Calculated properties

Formula	Space group	Method	Result
Ti4Rh2Pd3	C2/m	r2SCAN meta-GGA	field gradient Vzz (Rh) -7.78 ×10²¹ V/m²; field gradient's asymmetry (Rh) 0.93
BaCoO2Cl	Cmcm	r2SCAN+U	field gradient Vzz (Cl) 0.27 ×10²¹ V/m²; field gradient's asymmetry (Cl) 0.83; quadrupole coupling size (Cl) 0.536 MHz; highest NQR line (Cl) 0.297 MHz
SrScIn	P4/nmm	r2SCAN meta-GGA	field gradient Vzz (Sr) 0.66 ×10²¹ V/m²; field gradient's asymmetry (Sr) 0.00; quadrupole coupling size (Sr) 4.90 MHz; highest NQR line (Sr) 0.817 MHz; field gradient Vzz (Sc) 2.38 ×10²¹ V/m²; field gradient's asymmetry (Sc) 0.00
VCuSi	Pnma	r2SCAN meta-GGA	field gradient Vzz (V) 1.12 ×10²¹ V/m²; field gradient's asymmetry (V) 0.55; quadrupole coupling size (V) 1.41 MHz; highest NQR line (V) 0.292 MHz; field gradient Vzz (Cu) -1.01 ×10²¹ V/m²; field gradient's asymmetry (Cu) 0.01
Tl3HfSb3Se8	R-3m	r2SCAN+rVV10	field gradient Vzz (Tl) -8.84 ×10²¹ V/m²; field gradient's asymmetry (Tl) 0.31; field gradient Vzz (Hf) 2.42 ×10²¹ V/m²; field gradient's asymmetry (Hf) 0.00; quadrupole coupling size (Hf) 197 MHz; highest NQR line (Hf) 42.3 MHz
Ca2PtSnO6	P2_1/c	r2SCAN meta-GGA	field gradient Vzz (Ca) -2.71 ×10²¹ V/m²; field gradient's asymmetry (Ca) 0.27; quadrupole coupling size (Ca) 2.68 MHz; highest NQR line (Ca) 0.569 MHz; field gradient Vzz (Sn) -2.23 ×10²¹ V/m²; field gradient's asymmetry (Sn) 0.18
Y2ScSb2	P4/mbm	r2SCAN+rVV10	field gradient Vzz (Y) 1.97 ×10²¹ V/m²; field gradient's asymmetry (Y) 0.37; field gradient Vzz (Sc) -0.85 ×10²¹ V/m²; field gradient's asymmetry (Sc) 0.00; quadrupole coupling size (Sc) 4.54 MHz; highest NQR line (Sc) 0.973 MHz
La4SiTeS2	P2/m	r2SCAN+rVV10	field gradient Vzz (Si) 0.28 ×10²¹ V/m²; field gradient's asymmetry (Si) 0.57; field gradient Vzz (Te) -3.41 ×10²¹ V/m²; field gradient's asymmetry (Te) 0.85